Simulation summary

- tantalum carbide on top of boron arsenide (001): r²SCAN areal energy density of the interface 2.00 J/m^2
- Zr-ended zirconium diboride (0001)/lead(111) interface: r2SCAN+rVV10 work of separation 2.59 J/m^2, Wad (capped at 2γ_metal) 0.93 J/m^2, equilibrium contact angle 0 deg, metal–substrate distance 2.61 Å
- iridium(100) (Fm-3m)/strontium hafnate (101) (Pnma): r2SCAN+rVV10 with HSE06 band edges (remark: this method failed a lab check: a barrier's change between two metals on one substrate) electron injection barrier 3.01 eV, hole injection barrier 2.73 eV
- Fm-3m GeTe(100) on P-43m Cu3TaTe4(100): r2SCAN+rVV10 with HSE06 band edges valence band offset (GeTe relative to Cu3TaTe4) 0.96 eV, conduction band offset (GeTe relative to Cu3TaTe4) -0.39 eV
- a-Sn0.8Ta0.2O2.1 deposited on gallium nitride: r2SCAN with hybrid band edges (remark: a learned potential made the glass) hole tunneling barrier 1.167 eV
- Ga2AsP(100) (P-4m2) [zincblende (110)] with a niobium(110) (Im-3m) overlayer: r2SCAN+rVV10 shortest distance across the interface 2.52 Å, interfacial dipole shift 0.31 eV
- tantalum disilicide (10−11)/palladium(001) interface: r2SCAN+rVV10 metal–substrate distance 0.73 Å
- 2D heterostructure antimony triiodide/PbFI: r2SCAN+rVV10 with HSE06 band edges conduction band offset (SbI3 relative to PbFI) 0.135 eV
- zinc blende-type boron nitride (110)/gold(001) interface: r2SCAN+rVV10 with HSE06 band edges electron injection barrier 2.75 eV
- tungsten(100) (Im-3m) with a HZO(001) (P2_1) overlayer: r2SCAN+rVV10 (remark: an idealized interface; this method failed its lab check) clamped-ion inverse interface capacitance -1.5 m²/F, extra SiO₂-equivalent thickness with electronic screening only -0.5 Å
- zinc phosphide (101) (P4_2/nmc) with a lanthanum niobate (22-1) (C2/c) overlayer: r2SCAN+rVV10 work of separation 0.86 J/m^2, shortest distance across the interface 2.07 Å, interfacial dipole shift -0.81 eV
- crystalline PtZn–a-ZrO2 interface, with 4.5 interfacial O atoms per nm²: r²SCAN (remark: a learned potential made the glass; this method failed its lab check) effective metal work function 5.116 eV